{"compound": "interstitial H near the Al2O3/Al0.25Ga0.75N(0001) interface", "system": "4.6 Å into the Al0.25Ga0.75N from interface 1, the Ga face, (0001), of Al0.25Ga0.75N against Al2O3, bonded to 1 N at charge +1, bonded to 1 Al + 2 Ga at charge -1", "method": "HSE06 hybrid DFT", "remark": "one site in one model; one charge is only metastable; the H stays a proton, with its electrons on the stack's own atoms; this method missed its lab check", "+1/0 trap level above the Al0.25Ga0.75N valence band edge [eV]": 3.78, "E_C − E_t (+1/0, Al0.25Ga0.75N) [eV]": -0.07, "(+1/0) charge transition level above the VBM of amorphous Al2O3 [eV]": 3.99, "conduction band minimum of amorphous Al2O3 minus the (+1/0) charge transition level [eV]": 1.45}